Computed values

C14 ReBe$_2$(10$\bar{1}$0) slab, 11.3 Å thick layer by HISS => work function 4.69 eV
La5Ir2 [C2/c], (001) surface, 3.6 Å film by DFT-PBEsol => work function 2.65 eV